{"formula": "amorphous SiO2 with 4.1 Si-CH3 per nm²", "case": "one impact of a neutral 25 eV Kr atom, incident along the normal, aimed at a point 0.1 Å from the highest Si atom, on a line that passes 1.28 Å from H 1.7 Å above the top and 1.40 Å from C 0.8 Å above the top, slab at 0 K, at the moment of the greatest force on the projectile", "xc": "PBEsol on r2SCAN geometries", "remark": "not checked against measurements; one trajectory, not a mean; a learned potential made the glass", "E_pot relative to the resting slab plus the isolated projectile [eV]": 10.80}
{"formula": "hydroxylated monoclinic HfO2(001), with 7.6 bridging OH per nm², after adding 7.6 HF per nm²", "case": "one impact of a neutral 25 eV Ar atom, incident along the normal, aimed at a point 0.1 Å from the highest Hf atom, on a line that passes 0.70 Å from F at the top and 1.99 Å from H at the top, slab at 0 K, at the moment of the greatest force on the projectile", "xc": "PBEsol on r2SCAN geometries", "remark": "not checked against measurements; one trajectory, not a mean", "E_pot relative to the resting slab plus the isolated projectile [eV]": 7.07}
{"formula": "Si(100)-(2×1), with one H on each dimer atom, after adding 5.1 HF per nm²", "case": "one impact of a neutral 25 eV Ar atom, incident along the normal, on a line that passes 1.55 Å from F 0.4 Å above the top and 1.44 Å from Si 0.5 Å below the top, slab at 0 K, at the moment of the greatest force on the projectile", "xc": "r2SCAN+rVV10 on r2SCAN geometries", "remark": "not checked against measurements; one trajectory, not a mean", "E_pot relative to the resting slab plus the isolated projectile [eV]": 4.12}